DFT results

r2SCAN run on TbRu2P2 [I4/mmm] finished: V/N = 15.6 Å³/atom
r2SCAN run on NiCr2Se2S2 [C2/m] finished: V/N = 17.5 Å³/atom
r2SCAN+rVV10 run on Pt3HgIn2 [P-6m2] finished: V/N = 20.4 Å³/atom
r2SCAN run on LiPdGa [Pnma] finished: V/N = 14.0 Å³/atom
r2SCAN run on In2W2O7 [P-1] finished: V/N = 17.4 Å³/atom
r2SCAN+rVV10 run on SbOF3 [P-1] finished: V/N = 13.0 Å³/atom
r2SCAN+rVV10 run on Ba2W3As3 [P-6m2] finished: V/N = 24.0 Å³/atom
r2SCAN run on Cu5WPS8 [P-4m2] finished: V/N = 18.9 Å³/atom